First-principles data

| Compound | Symmetry | System | Theory | Remark | Result |
|---|---|---|---|---|---|
| beta-gallium oxide | - | Cu incorporated on the Ga sublattice, charge 0, spin 1, on the Ga site with 6 O at a mean 2.00 Å, about Cs symmetry, nucleus: O with 2 Ga at 1.83 Å and 1 Cu at 1.94 Å, 1.94 Å from the atom with the most spin | r2SCAN on HSE06 geometries | in a test radical the isotropic part was over 25% off the all-electron value | isotropic part of the ¹⁷O hyperfine tensor -40.3 MHz; oxygen-17 anisotropic hyperfine constant b, defined by A∥ = a + 2b -9.82 MHz |
| alpha-quartz silica | P3221 | N incorporated on the O sublattice adjacent to Mg incorporated on the Si sublattice, charge -1, spin 1, about C1 symmetry, nucleus: O with 2 Si at 1.60 to 1.62 Å, 2.69 Å from the atom with the most spin | r2SCAN on HSE06 geometries | in a test radical the isotropic part was over 25% off the all-electron value | isotropic part of the ¹⁷O hyperfine tensor -1.86 MHz; oxygen-17 anisotropic hyperfine constant b, defined by A∥ = a + 2b -3.22 MHz |
| α-alumina | - | Zr incorporated on the Al sublattice, charge -1, spin 1, about C3 symmetry, nucleus: O with 3 Al at 1.78 to 1.91 Å and 1 Zr at 2.12 Å, 2.12 Å from the atom with the most spin, mean of 3 alike | HSE06 hybrid DFT | - | isotropic part of the ¹⁷O hyperfine tensor 1.52 MHz; oxygen-17 anisotropic hyperfine constant b, defined by A∥ = a + 2b 2.10 MHz; CQ(¹⁷O) 2.44 MHz; EFG asymmetry parameter η 0.75; spin density integrated over the atom's Voronoi cell 0.101 electrons; p-orbital spin population in the atom's PAW sphere 0.019 electrons |
| argutite (germanium dioxide) | - | Ge vacancy adjacent to F incorporated on the O sublattice, charge -2, spin 1/2, about Cs symmetry, nucleus: O with 2 Ge at 1.91 Å, with the most spin | PBEsol on HSE06 geometries | - | isotropic part of the ¹⁷O hyperfine tensor -19.4 MHz; oxygen-17 anisotropic hyperfine constant b, defined by A∥ = a + 2b -83.4 MHz; CQ(¹⁷O) -5.89 MHz; spin density integrated over the atom's Voronoi cell 0.567 electrons |
| 4H-SiC | P63mc | interstitial O next to interstitial O, 4H polytype, charge -1, spin 1/2, about C1 symmetry, nucleus: O with 1 C at 1.42 Å and 2 Si at 1.63 to 2.10 Å, part of the defect, 3.0 Å from the atom with the most spin | PBEsol on HSE06 geometries | this charge is never the stable one | isotropic part of the ¹⁷O hyperfine tensor 1.18 MHz; oxygen-17 anisotropic hyperfine constant b, defined by A∥ = a + 2b -0.45 MHz; CQ(¹⁷O) -7.42 MHz; spin density integrated over the atom's Voronoi cell 0.001 electrons |
| sinoite (disilicon dinitride oxide) | - | N vacancy adjacent to Al incorporated on the Si sublattice, charge +1, spin 1/2, about C1 symmetry, nucleus: O with 2 Si at 1.59 to 1.67 Å, 3.65 Å from the atom with the most spin | PBEsol on HSE06 geometries | this charge is never the stable one; not fully relaxed | isotropic part of the ¹⁷O hyperfine tensor -40.3 MHz; oxygen-17 anisotropic hyperfine constant b, defined by A∥ = a + 2b -4.68 MHz; CQ(¹⁷O) -5.31 MHz; spin density integrated over the atom's Voronoi cell 0.037 electrons |
| monoclinic InGaZnO4 (IGZO) | P2/m | Ag incorporated on the Ga sublattice, Ga and Zn ordered in rows, charge -1, spin 1/2, about Cs symmetry, nucleus: O with 2 Zn at 1.91 Å, 1 Ga at 1.96 Å and 1 Ag at 2.23 Å, 2.23 Å from the atom with the most spin | HSE06 hybrid DFT | - | isotropic part of the ¹⁷O hyperfine tensor -23.6 MHz; oxygen-17 anisotropic hyperfine constant b, defined by A∥ = a + 2b -11.5 MHz; CQ(¹⁷O) 0.47 MHz; EFG asymmetry parameter η 0.47; spin density integrated over the atom's Voronoi cell 0.063 electrons; PAW-sphere s spin population of the atom 0.003 electrons |
| m-hafnium oxide | - | Hf vacancy, charge -3, spin 1/2, about C1 symmetry, nucleus: O with 2 Hf at 1.91 to 1.95 Å, 2.85 Å from the atom with the most spin | DD-PBE0 on HSE06 geometries | this charge is never the stable one | isotropic part of the ¹⁷O hyperfine tensor -3.91 MHz; oxygen-17 anisotropic hyperfine constant b, defined by A∥ = a + 2b -2.72 MHz; CQ(¹⁷O) 1.37 MHz; spin density integrated over the atom's Voronoi cell 0.013 electrons |
| wurtzite ZnO | P63mc | interstitial O, charge +1, spin 1/2, about C1 symmetry, nucleus: O with 4 Zn at 1.92 to 1.99 Å, 2.82 Å from the atom with the most spin, mean of 2 alike | PBEsol on HSE06 geometries | - | isotropic part of the ¹⁷O hyperfine tensor -5.99 MHz; oxygen-17 anisotropic hyperfine constant b, defined by A∥ = a + 2b -5.98 MHz; CQ(¹⁷O) -0.75 MHz; spin density integrated over the atom's Voronoi cell 0.036 electrons |
| monoclinic ZrO2 | P21/c | C on O's site, charge +1, spin 1/2, on the O site with 3 Zr at a mean 2.09 Å, about C1 symmetry, nucleus: O with 4 Zr at 2.16 to 2.29 Å, 2.65 Å from the atom with the most spin | r2SCAN on HSE06 geometries | this charge is never the stable one; in a test radical the isotropic part was over 25% off the all-electron value | isotropic part of the ¹⁷O hyperfine tensor -10.9 MHz; oxygen-17 anisotropic hyperfine constant b, defined by A∥ = a + 2b -4.50 MHz |
| monoclinic HfZrO4 (HZO) | Pc | Cu incorporated on the Hf sublattice, polar orthorhombic phase, Hf and Zr in alternate (001) planes, charge +1, spin 2, about C1 symmetry, nucleus: O with 1 Cu at 1.94 Å and 2 Zr at 2.04 to 2.16 Å, 1.94 Å from the atom with the most spin | PBEsol on HSE06 geometries | this charge is never the stable one; a lower, rearranged state exists; not a gapped ground state in this method | isotropic part of the ¹⁷O hyperfine tensor -11.9 MHz; oxygen-17 anisotropic hyperfine constant b, defined by A∥ = a + 2b -7.90 MHz; CQ(¹⁷O) -4.68 MHz; spin density integrated over the atom's Voronoi cell 0.261 electrons |
| tetragonal ZrSiO4 (zirconium silicate) | I41/amd | O vacancy, charge -1, spin 1/2, about Cs symmetry, nucleus: O with 1 Si at 1.61 Å and 2 Zr at 2.20 to 2.21 Å, 2.21 Å from the atom with the most spin, mean of 2 alike | DD-PBE0 on HSE06 geometries | - | isotropic part of the ¹⁷O hyperfine tensor 4.68 MHz; oxygen-17 anisotropic hyperfine constant b, defined by A∥ = a + 2b -2.18 MHz; spin density integrated over the atom's Voronoi cell 0.044 electrons |
| B1 magnesium oxide | - | O vacancy adjacent to a Mg vacancy, charge +1, spin 1/2, about C4v symmetry, nucleus: O with 5 Mg at 2.14 to 2.24 Å, with the most spin | DD-PBE0 on HSE06 geometries | - | isotropic part of the ¹⁷O hyperfine tensor -52.4 MHz; oxygen-17 anisotropic hyperfine constant b, defined by A∥ = a + 2b -126 MHz; CQ(¹⁷O) -16.0 MHz; spin density integrated over the atom's Voronoi cell 0.857 electrons |
| zircon-type hafnium silicate | - | Si-on-Hf antisite defect, charge +1, spin 1/2, about C1 symmetry, nucleus: O with 1 Si at 1.63 Å and 2 Hf at 2.13 to 2.23 Å, 2.67 Å from the atom with the most spin | DD-PBE0 on HSE06 geometries | a lower, rearranged state exists | isotropic part of the ¹⁷O hyperfine tensor -5.51 MHz; oxygen-17 anisotropic hyperfine constant b, defined by A∥ = a + 2b -7.01 MHz; CQ(¹⁷O) -2.59 MHz; spin density integrated over the atom's Voronoi cell 0.037 electrons |